Simulation summary

[PBEsol] orthorhombic IrCuIn2 in Pmmm (remark: without LO-TO splitting): highest optical phonon frequency at Γ = 207 cm^-1
[HSE06] tetragonal MgCd2Hg2Se5 in I-4m2, -3.6% uniaxial strain along [110], other dimensions held (remark: without LO-TO splitting): highest optical phonon frequency at Γ = 310 cm^-1
[PBEsol] monoclinic VBiO5 in C2/c (remark: without LO-TO splitting): highest optical phonon frequency at Γ = 881 cm^-1
[PBEsol] rhombohedral Ge3SnS3Se in R3m (remark: without LO-TO splitting): highest optical phonon frequency at Γ = 252 cm^-1
[r2SCAN] tetragonal Mn3AsTe4 in I-42m (remark: not the ground state; without LO-TO splitting): highest optical phonon frequency at Γ = 187 cm^-1
[MACE-MPA-0 (machine-learned potential)] tetragonal BaGaN in P4/nmm (remark: without LO-TO splitting): highest optical phonon frequency at Γ = 611 cm^-1
[PBEsol] orthorhombic Rh3AsP in I2_12_12_1, +2.4% biaxial strain in the (100) plane (remark: without LO-TO splitting): highest optical phonon frequency at Γ = 384 cm^-1
[r2SCAN] orthorhombic WNi2 in Immm, -2% biaxial strain in the (001) plane (remark: without LO-TO splitting): highest optical phonon frequency at Γ = 287 cm^-1
[r2SCAN] cubic Cs2AgAlCl6 in Fm-3m, on the lattice of Cs2KAlCl6 (remark: without LO-TO splitting): highest optical phonon frequency at Γ = 272 cm^-1
[PBEsol] rhombohedral RbYIn2F6 in R3, at 6 GPa (remark: without LO-TO splitting): highest optical phonon frequency at Γ = 468 cm^-1
[PET-OMat-S (machine-learned potential)] tetragonal Y3NbRu4 in P4/mmm (remark: without LO-TO splitting): highest optical phonon frequency at Γ = 247 cm^-1
[PET-OMat-S (machine-learned potential)] monoclinic YAgSn2S4 in P2/m (remark: without LO-TO splitting): highest optical phonon frequency at Γ = 280 cm^-1